At the hybrid DFT (HSE06) level, Mn incorporated on the Ce sublattice in ceria (cerium(IV) oxide) shows a d_min(Mn–O), q = -1 of 1.89 Å, an off-center displacement of Mn (charge state -1) of 0.92 Å, a d_min(Mn–O), q = -3 of 2.32 Å and an off-center displacement of Mn (charge state -3) of 0.12 Å. According to hybrid DFT (HSE06), Mn_{Te} in paratellurite (tellurium dioxide) has a d_min(Mn–O), q = +3 of 1.52 Å, an off-center displacement of Mn (charge state +3) of 0.55 Å, a d_min(Mn–O), q = +2 of 1.53 Å, an off-center displacement of Mn (charge state +2) of 0.45 Å, a d_min(Mn–O), q = 0 of 1.70 Å and an off-center displacement of Mn (charge state 0) of 0.34 Å.